Calculations on SnSi$_6$ (Cmmm) with r2SCAN yield a total magnetic moment per atom of 0.00 μ_B/atom.
With r²SCAN+rVV10, we obtain for RuPd3P5 (P1) a density of 6.37 g/cm³, an energy above the convex hull of competing phases of 270 meV per atom, a cohesive energy E$_c$ of 4.49 eV atom⁻¹ and an electronic density of states at the Fermi level N(E$_F$) of 0.36 per eV per atom.
With r2SCAN, we obtain for Ga$_3$CoCr$_5$ (I4mm) a calculated energy gap of 0.00 eV.
With r²SCAN+rVV10, we obtain for BiLiSe$_2$ (P3m1) a density of 5.94 g/cm³, an energy above the convex hull of competing phases of 22 meV per atom and a cohesive energy E$_c$ of 3.20 eV atom⁻¹.
With r2SCAN, we obtain for Zn$_6$Hg$_2$RuNiY$_2$ (R3m) a formation energy from the elements of -0.31 eV atom⁻¹.
With r2SCAN, we obtain for Ga$_2$O$_3$ (Cc) a total magnetic moment per atom of 0.00 μ_B/atom.
With r2SCAN, we obtain for WBaF$_8$ (P2$_1$/c) a calculated energy gap of 3.95 eV.
With r2SCAN, we obtain for a (001)-oriented surface of WTaFeMnPb$_2$Sr$_2$O$_{12}$ (Cc) (remark: perhaps lowered by a distortion) a surface energy σ of 0.84 J m-2.